Calculated properties

Formula, Symmetry, Case, Theory, Result
La3AgO6, P2/m, "Se substituting for O (next to 4 La), 8.33% Se", hybrid DFT (HSE06), computed widest gap near the Fermi level 2.036 eV; computed gap between filled and empty levels 1.093 eV
MoRh2Al, P4/mmm, "(110) surface, 4.0 Å film", r²SCAN+D3(BJ)+SOC, computed band gap 0.0 eV